SiCl2 in Pnma
functional: HSE06
calculated band gap: 2.93 eV

Li3Br2Cl in Cmc21
functional: HSE06
calculated band gap: 6.45 eV